Q: What does scalar-relativistic r²SCAN give for an isolated pair of neutral Ni and Mo atoms (lowest electronic state found)?
A: The E_HOMO at R = 2 Å is -4.01 eV and the E_HOMO at R = 2.2 Å is -3.79 eV.

Task: estimate the rev-vdW-DF2 result for OH on an outer site of N in free-standing monolayer MoSi2N4 (remark: not checked against measurements).
Answer: formation energy when neutral (from O2 gas, H2 gas and N2 gas) -0.08 eV

Task: estimate the DD-RSH-CAM (Thomas-Fermi range) result for amorphous InGaZnO4 of low density (4.75 g/cm³) (remark: a learned potential made the glass; this method's gaps are too wide, to judge by measurements; larger cells give narrower gaps).
Answer: calculated gap measured between the tail states 4.91 eV

Task: estimate the transition-state theory on ωB97M-V//PBE0-D3(BJ) result for the gas-phase reaction P(NEtMe)3 → PH(NEtMe)2 + MeN=CHMe (remark: not checked against measurements).
Answer: base-10 logarithm of the high-pressure limiting rate constant (in s⁻¹) at 200 °C -17.3, base-10 logarithm of the high-pressure limiting rate constant (in s⁻¹) at 300 °C -11.9 and base-10 logarithm of the high-pressure limiting rate constant (in s⁻¹) at 400 °C -8.1

Task: estimate the r²SCAN+rVV10 result for a freestanding HfO2 membrane with (111) faces and 5 cation layers, derived from the centrosymmetric Pbcn polymorph (indexed on a 4.9 × 5.7 × 5.2 Å cell, with 1 HF taken up on each face per 48 Å² cell) (remark: not checked against measurements).
Answer: mean bond distance from surface OH to its 2 neighbouring cations 2.14 Å and average Bader charge on surface OH groups coordinated to 2 metal atoms -0.66 e

Task: estimate the DFT-LDA result for wurtzite AlN with Mg on 2.08% of the cation sites and O on 2.08% of the anion sites (stress-free, one quasi-random Al47MgN47O cell, uniform polarization reversal through the layered hexagonal structure).
Answer: spontaneous polarization Ps (half the switched charge along c) 134.3 μC/cm2

Q: What does ωB97X-D3(BJ) give for gaseous ZnEt(NHtBu)⁺ (doublet, cation of: (tert-butylamido)(ethyl)zinc)?
A: The q_Hirshfeld(Zn) is 0.61 e, the Hirshfeld charge on the ethyl group is -0.07 e, the Hirshfeld charge on the tert-butylamido ligand is 0.47 e, the unpaired spin population on zinc from Hirshfeld analysis is 0.05, the Hirshfeld-integrated spin density on the ethyl moiety is -0.01 and the Hirshfeld spin population on the tert-butylamido ligand is 0.96.

Task: estimate the ωB97M-V//ωB97X-D3(BJ) result for gaseous ScCl3(NH3) (name: amminetrichloroscandium).
Answer: Sc 3d weight in the excess-electron MO of the relaxed anion 58 %, Sc 4s weight in the excess-electron MO of the relaxed anion 18 %, share of the attached electron's orbital in the relaxed anion not accounted for by the isolated atoms' occupied shells 20 % and root-mean-square orbital radius r_rms of the excess electron (relaxed anion) 1.7 Å

Q: What does LDA on r²SCAN geometries give for shear displacement by [100] across the (001) plane in platinum dialuminide (space group No. 225) (between atomic planes 1.48 Å apart) (remark: not checked against measurements)?
A: The γus (normal relaxation only) is 1303 mJ/m².

Q: What does r²SCAN+rVV10 give for ZrO2:(Sc,Nb) in the polar Pca2₁ phase, on 12.5% and 12.5% of cation sites respectively (stress-free, one quasi-random Zr24Sc4Nb4O64 cell, single domain, axis 1 the long one and 3 along the polarization as counted from fluorite) (remark: not checked against measurements)?
A: The elastic stiffness constant C44 is 84 GPa, the elastic stiffness constant C55 is 84 GPa and the elastic stiffness constant C66 is 121 GPa.

Task: estimate the optB88-vdW//rev-vdW-DF2 result for the surface reaction H2_ads + I_ads → HI_ads + H_ads on Mo(321) (remark: not checked against measurements).
Answer: reaction energy with each species adsorbed separately 1.37 eV

Task: estimate the HSE06-D3(BJ)//r²SCAN+rVV10 result for the reaction N-H* + RuCpEt(CO)2 → N-RuEt(CO)2* + CpH (RuCpEt(CO)2 = dicarbonyl(cyclopentadienyl)(ethyl)ruthenium) at a full inhibitor layer of acetylacetone (enol) (bound by Hacac + NH2* → C5H7O2* + NH3; 3.4 per nm²) on amorphous Si3N4 with 4.3 NH2 and 4.3 NH per 100 Å² of surface (1.16 nm² cell) (remark: not checked against measurements; from a constrained structure, not a true saddle; its edge-sharing tetrahedra may be unusually reactive; one patch of a glass that a learned potential made; the slab has a lower form).
Answer: ETS relative to the separated reactants 5.16 eV, activation barrier relative to the adsorbed state 5.82 eV and ΔETS = ETS(with inhibitor) − ETS(without inhibitor), best site on each surface 4.35 eV

Q: What does r2SCAN meta-GGA give for N on C's site next to a vacancy of C in 4H-SiC (space group P63mc) (4H polytype, charge -1, Cs symmetry)?
A: The ⟨d(N–Si)⟩ over 3 Si neighbors of the defect N is 1.796 Å and the total spin moment m_spin is 0 μB.

Task: estimate the RPBE//r²SCAN+rVV10 result for bare 2×1-reconstructed diamond(100), dimers symmetric, following hydrogen adsorption to 7.9 × 10¹⁴ cm⁻² (1.01 nm² cell) (remark: r2SCAN+rVV10 missed its lab check on level shifts; r2SCAN+rVV10's magnetism here may be an artefact).
Answer: vacuum level offset between the modified and unmodified surfaces (modified minus unmodified), referenced to the bulk-like region of the slab -1.47 eV

Task: estimate the rev-vdW-DF2 result for Ni in place of one Si atom 0.5 Å below the Si-terminated tetragonal WSi2(112) surface (remark: this method missed its lab check on pure metals).
Answer: substitutional defect formation energy E_f (μ_Ni from ferromagnetic bulk Ni, μ_Si from bulk Si) -0.04 eV and segregation energy relative to the equivalent site 4.4 Å below the surface (negative if this site is favored) -1.45 eV

Task: estimate the rev-vdW-DF2 result for Ga-for-Te substitution in a freestanding 2H-phase MoTe2 monolayer (remark: not checked against measurements).
Answer: formation energy of the neutral defect relative to solid Ga and solid Te 1.95 eV

Q: What does LC-ωPBE-D3(BJ)/SMD//B3LYP-D4 with no outer waters give for the aqueous equilibrium [Ni(H2O)6]²⁺ + C3H10N2 ⇌ [Ni(C3H10N2)(H2O)4]²⁺ + 2 H2O (ligand, in any protonation state: 1,3-diaminopropane) (remark: the same calculation in ωB97M-V/SMD missed its lab check; the method's mean absolute error on like measurements is 8.8 log units)?
A: The log10 of the complex formation constant at 25 °C is 16.6.

Task: estimate the r²SCAN+rVV10 result for the band of the rock of CH3 bonded to N (the 3rd highest in wavenumber of 3 such; 4 modes per cell) at the reacting site before the step O-H* + O-Hf(C5H5)(NMe2)2* → (O)2Hf(C5H5)(NMe2)* + HNMe2 (earlier: HfCp(NMe2)3 binds at O-H and loses NMe2 as HNMe2) on OH-terminated amorphous SiO2 (4.1 OH nm⁻²) (1.5 nm² cell) (remark: one small patch, and a learned potential made the glass).
Answer: share of the assigned vibration in the band 79 %

Task: estimate the PBEsol ΔSCF on r²SCAN+rVV10 geometries result for a surface Al atom (bonded to 6 Ru and 3 Al, and to C and W of the adsorbate; 0.1 Å below the adsorbate-free surface's top heavy atom) beside intact adsorbed W(CO)6 on RuAl(110) (clean surface) (coverage 1.00 per nm²) (remark: its lab check passed, but had no case like this; at best metastable, as a reacted form is lower).
Answer: EB(Al 2p3/2) − EB(substrate Al 2p3/2) 0.57 eV

Task: estimate the r²SCAN-D4//ωB97X-D3(BJ) result for the gas-phase dissociative ionization e⁻ + ZrF4(SMe2) → ZrF3(SMe2)⁺ + F + 2 e⁻ (remark: not checked against measurements).
Answer: 0 K thermochemical threshold energy 12.52 eV

Task: estimate the r²SCAN+rVV10 result for an isolated slab with 6 metal-atom layers built from bulk P21/c Hf0.5Zr0.5O2 in the (100) orientation (Hf and Zr in alternate planes, at +3% biaxial strain, bare) (remark: not checked against measurements).
Answer: effective coordination number in cation layer 1 from the surface, averaged over both faces 4.9, effective coordination number in cation layer 2 from the surface, averaged over both faces 6.5 and effective coordination number in cation layer 3 from the surface, averaged over both faces 6.6

Q: What does rev-vdW-DF2 give for CH3CHCH2* → CH2CHCH2* + H* on Ir(111) (remark: not checked against measurements)?
A: The reaction energy with each species adsorbed separately is -0.37 eV.

Task: estimate the PBE0-D3(BJ) result for the gas-phase reaction TaH(NMe2)4 → Ta(NMe2)3 + HNMe2 (remark: not checked against measurements; the saddle lies below the separated products).
Answer: Δ‡H at 298 K (one step) 198.7 kJ mol⁻¹ and single-step entropy of the transition state relative to the reactants at 298 K and 1 bar 13 J/(mol K)

Q: What does HSE06 (partly with r²SCAN force constants) + T-matrix and Boltzmann transport give for interstitial O in zinc-blende GaAs (space group F-43m) (charge -2, no free-carrier scattering, 1e20 defects/cm³) (remark: the same calculation in r2SCAN missed its lab check on dopants that give free carriers; the defect's scattering is probably a little low)?
A: The lattice thermal conductivity (LTC) at T = 200 K is 32.7 W/(m K), the lattice thermal conductivity (LTC) at T = 400 K is 19.3 W/(m K) and the lattice thermal conductivity (LTC) at T = 600 K is 13.9 W/(m K).